Simulation summary

P replacing Co at the coincidence heterointerface of CoSi(001) in the B20 structure and the N-terminated (111) face of TiN, solute on an Co site 0.6 Å from the interface, one per 1.15 nm², 6:15 cell match, 0° rotation, TiN strain 1.5% and -2.4% / r²SCAN (remark: not checked against measurements; an idealized interface, with no sites tried inside the TiN; r2SCAN probably overstates its magnetism; may not be fully relaxed; the host has moments that may be an artifact; the interface was relaxed in a higher electronic state; the solute relaxes over 1 Å off that site) / impurity segregation energy with respect to a substitutional lattice site in bulk CoSi (negative if bound): -3.59 eV